First-principles data

monoclinic Co3(C2O4)(SeO3)2 in C2/m; r2SCAN+U; magnetic moment per atom 0.00 Bohr magnetons per atom